Q: What does r2SCAN on r2SCAN+rVV10 geometries give for an O atom (in C5H3F6O2; bonded to C, and to Si of the surface; accepting an H bond from O) of reacted hexafluoroacetylacetone (enol) (turned into C5H3F6O2 (with H from the slab, on Si)) on H-terminated Si0.5Ge0.5(100)-(2×1) (one H per dimer atom) (adsorbate coverage of 0.82 per nm²) (remark: one random arrangement of the alloy; other products may be lower)?
A: The ground-state Bader charge of O is -1.39 e, the Q_Bader of O (final state, incl. core-hole charge) is -0.82 e and the adsorbate's uptake of Bader electrons in response to core ionisation (overstates the charge transfer) is 0.19.

Task: estimate the r2SCAN on r2SCAN+rVV10 geometries result for an O atom (in C2HF3O2; bonded to C, and to Si of the surface) of reacted CF3COOH (turned into C3H4F3O2 (with CH3 from the slab, on Si)) on α-cristobalite SiO2(101) with 2.4 OSiMe3 and 2.4 OH per nm² (coverage 0.61 per nm²) (remark: one of several forms of this termination; other products may be lower).
Answer: ground-state Bader charge of O -1.39 e, Q_Bader of O (final state, incl. core-hole charge) -0.79 e and adsorbate's uptake of Bader electrons in response to core ionisation (overstates the charge transfer) 0.32

Task: estimate the r²SCAN result for interstitial O diffusion in Ni2Si in Pnma (highest TS for 2D diffusion in the (001) plane, O coordination: 1 Si + 2 Ni).
Answer: Bader charge on O -1.39 e and O Bader volume 8.8 Å³

Q: What does r2SCAN on r2SCAN+rVV10 geometries give for an O atom (in C2H4O; bonded to C, and to Si of the surface) of reacted MeCHO (inserted into a surface Si-Si bond) on Cl/Si(100)-(2×1) (1 ML, one Cl per dimer atom) (adsorbate coverage of 0.85 per nm²) (remark: other products may be lower)?
A: The ground-state Bader charge of O is -1.38 e, the Q_Bader of O (final state, incl. core-hole charge) is -0.82 e and the adsorbate's uptake of Bader electrons in response to core ionisation (overstates the charge transfer) is 0.33.

Task: estimate the r2SCAN on r2SCAN+rVV10 geometries result for a surface O atom (bonded to H and 3 Mg; level with the surface's top heavy atom; one of 12 alike) of MgO with a hydroxylated (111) face carrying bridging OH at an areal density of 13.1 nm⁻².
Answer: ground-state Bader charge of O -1.45 e and Q_Bader of O (final state, incl. core-hole charge) -0.86 e

Q: What does r2SCAN on r2SCAN+rVV10 geometries give for a surface O atom (bonded to H and 3 Hf; 3.4 Å below the adsorbate-free surface's top heavy atom) beside reacted acetic acid (split into C2H3O2 (on Hf) and H (on O)) on F-terminated amorphous HfO2 (6.7 F nm⁻²) (adsorbate coverage of 0.84 per nm²) (remark: one small patch, and a learned potential made the glass; the surface is metastable, as it has a lower form; other products may be lower)?
A: The ground-state Bader charge of O is -1.30 e and the Q_Bader of O (final state, incl. core-hole charge) is -0.91 e.

Q: What does r2SCAN on r2SCAN+rVV10 geometries give for a surface O atom (bonded to 2 H and Zn; donating an H bond to Cl, donating an H bond to O; 0.2 Å below the adsorbate-free surface's top heavy atom) beside reacted HCl (split into Cl (on In) and H (on O)) on amorphous InGaZnO4 with 6.9 OH per nm² (coverage 0.86 per nm²) (remark: one small patch, and a learned potential made the glass; the surface is metastable, as it has a lower form; other products may be lower)?
A: The ground-state Bader charge of O is -1.36 e and the Q_Bader of O (final state, incl. core-hole charge) is -1.10 e.

Task: estimate the r2SCAN on r2SCAN+rVV10 geometries result for a surface O atom (bonded to 3 Ti; 1.9 Å below the surface's top heavy atom; one of 9 alike) of surface-hydroxylated anatase TiO2(001) (4.7 OH_t/nm²) (remark: the real surface's full reconstruction is left out).
Answer: ground-state Bader charge of O -1.20 e, Q_Bader of O (final state, incl. core-hole charge) -0.77 e and spread of initial-state O 1s binding-energy shifts over like sites (maximum minus minimum) 0.20 eV